Computed values

Task: estimate the AM05 result for the point defect Al_Zn in tetragonal CdZnS2 (No. 119) (on 1 of 8 sublattice sites) (remark: doubtful: it includes the strain energy of another functional's geometry).
Answer: energy of substitution 0.71 eV

Q: What does r2SCAN+SOC give for Zn substituting for Ga (site 2 of 3) in Y2IrPd3Ga4 (P-4m2) (1 in 12) (remark: doubtful: it includes the strain energy of another functional's geometry)?
A: The energy of substitution is 0.35 eV.